Simulation summary

formula, symmetry, case, method, work function Φ [eV]
(100)-oriented Y3CuO surface, "Cmcm, no. 63", 7.1 Å thick film, LDA, 3.1
(110)-oriented TaNiGa surface, "I4mm, no. 107", 12.1 Å thick film, LDA, 4.6
(11-20)-oriented VGe2 surface, "P6222, no. 180", 8.7 Å thick film, LDA, 4.5
(100)-oriented BaIr2As2 surface, "I4/mmm, no. 139", 4.0 Å thick film, r2SCAN+rVV10+SOC, 4.5
(100)-oriented Mg2LaPd2 surface, "I4/mmm, no. 139", 10.3 Å thick film, HSE06, 3.4
(110)-oriented Zr3Ti2Ag surface, "P4/mmm, no. 123", 8.7 Å thick film, r2SCAN+SOC, 3.9
Ag2TcI6, "R-3, no. 148", "two-dimensional (2D) nanosheet, 2-layer", rev-vdW-DF2, 5.5
(001)-oriented ZrTa8Nb2 surface, "C2/m, no. 12", 21.4 Å thick film, HSE06, 3.8